crystal, symmetry, system, functional, remark, isotropic ²⁹Si hyperfine coupling a [MHz], axial ²⁹Si hyperfine coupling b (A∥ = a + 2b) [MHz]
4H-SiC, P6_3mc, "P_C-N_C complex, 4H polytype, charge +1, spin 1/2, on the hexagonal site of C and the hexagonal site of C, about C1 symmetry, nucleus: Si with 3 C at 1.87 to 1.89 Å and 1 N at 1.90 Å, 2.74 Å from the atom with the most spin", DD-PBE0 on HSE06 geometries, sensitive to the k-mesh; the isotropic part lacks core polarization, 2.06, -5.47
Si-I, -, "Ti_i defect, charge +2, spin 1, about C3v symmetry, nucleus: Si with 4 Si at 2.34 to 2.47 Å and 1 Ti at 2.48 Å, 2.48 Å from the atom with the most spin, mean of 3 alike", PBEsol on HSE06 geometries, the isotropic part lacks core polarization, -5.20, -0.72
β-Si3N4, -, "C_Si-C_N complex, charge +2, spin 1/2, on the N site with 3 Si at a mean 1.73 Å, about Cs symmetry, nucleus: Si with 4 N at 1.71 to 1.80 Å, 4.1 Å from the atom with the most spin, mean of 2 alike", r2SCAN on HSE06 geometries, the isotropic part lacks core polarization, -11.6, -1.35
α-quartz SiO2, P3_221, "Fe_i defect, charge +1, spin 3/2, about C2 symmetry, nucleus: Si with 4 O at 1.60 to 1.65 Å, 3.25 Å from the atom with the most spin, mean of 2 alike", HSE, the isotropic part lacks core polarization, -0.27, -0.44